Simulation summary

[HSE06 with spin–orbit coupling] HfZr3O8 [I-42m], holes: absolute Seebeck coefficient S(T = 300 K) at doping level N = 1e+18 cm⁻³ = 767 uV/K, absolute Seebeck coefficient S(T = 300 K) at doping level N = 1e+19 cm⁻³ = 569 uV/K, absolute Seebeck coefficient S(T = 300 K) at doping level N = 1e+20 cm⁻³ = 372 uV/K, absolute Seebeck coefficient S(T = 300 K) at doping level N = 1e+21 cm⁻³ = 188 uV/K
[HSE06 with spin–orbit coupling] Cs2Te5 [No. 63], CB electrons: absolute Seebeck coefficient S(T = 300 K) at doping level N = 1e+18 cm⁻³ = -467 uV/K, absolute Seebeck coefficient S(T = 300 K) at doping level N = 1e+19 cm⁻³ = -271 uV/K, absolute Seebeck coefficient S(T = 300 K) at doping level N = 1e+20 cm⁻³ = -99 uV/K, absolute Seebeck coefficient S(T = 300 K) at doping level N = 1e+21 cm⁻³ = -36 uV/K